First-principles data

Q: What does r2SCAN give for ScBi₃O₆ (space group #206)?
A: The crystallographic density D_x is 8.09 g/cc, the decomposition energy (negative if stable) is 123 meV per atom and the energy of cohesion is 4.60 eV atom⁻¹.